Simulation summary

Formula  Case  Functional  Remark  Defect charge transition energy (+1/0) above the valence band edge of orthorhombic Hf0.5Zr0.5O2 [eV]  Defect charge transition energy (0/-1) above the valence band edge of orthorhombic Hf0.5Zr0.5O2 [eV]
H_i near the o-Hf0.5Zr0.5O2(100)/a-SiO2 interface  z = 2.8 Å into a-SiO2 (z = 0 at interface 2), nearest bonded atoms 1 O at q = +1, 1 Si and 1 Zr at q = -1  TASK  one site in one model; a metastable level in HSE06; its depth differs with its charge; the same calculation in HSE06 missed its lab check  4.27  2.05